MS2 predicts that Ba3SrTa2O9 (P-3m1) (+2% biaxial strain in the (0001) plane, other dimensions held) has a computed band gap of 3.52 eV.

r²SCAN predicts that MoN (P63/mmc) (+1% uniaxial strain along [0001], other dimensions held) has a computed band gap of 0.00 eV. Experiment gives unstrained MoN (hexagonal, ordered, P63mc) a band gap of 0 eV (a metal, no gap).

r²SCAN predicts that B3GaN4 (No. 215) has a computed band gap of 4.22 eV.

r²SCAN+D3(BJ)-ATM predicts that Ba2Mg2SeS3 (Pmm2) has a computed band gap of 2.56 eV.

rSCAN gives Al3Ca2GaTe8 (No. 6) a computed band gap of 1.34 eV.

SCAN+rVV10 gives Ag2CuAsS4 (I-42m) a computed band gap of 0.18 eV.

HSE06 predicts that zinc-blende GaN (No. 216) has a computed band gap of 3.04 eV. Experimentally, it has a band gap of 3.3 eV (zincblende, extrapolated to 0 K).

HSE06 predicts that Al2BiLaO6 (No. 146) has a computed band gap of 4.70 eV.

AM05 predicts that B1 AlN has a computed band gap of 4.65 eV. In experiments on AlN (hexagonal), the band gap is 6.2 eV (300 K, direct).

r²SCAN gives CdP2Pb (No. 122) a computed band gap of 0.00 eV.

PBEsol+DMFT predicts that W2RuNi (P4/mmm) has a computed band gap of 0.00 eV.

LDA predicts that FeB-type SiTi has a computed band gap of 0.00 eV. When SiTi (Pnma) is measured, the band gap is 0 eV (metallic, no gap).

HSE06 gives Sc2ZnAl (Pmma) a computed band gap of 0.00 eV.

PBEsol+DMFT predicts that Al3Ni5 (No. 65) (biaxially strained by +2% in the (100) plane, cell otherwise fixed) has a computed band gap of 0.00 eV.

r²SCAN0 predicts that SSb (No. 164) (shear strain of +0.75% between the [11-20] and [0001] directions) has a computed band gap of 0.00 eV.

M05 predicts that GeN4PbSi (No. 74) (fixed SnGeSiN4 cell) has a computed band gap of 2.80 eV.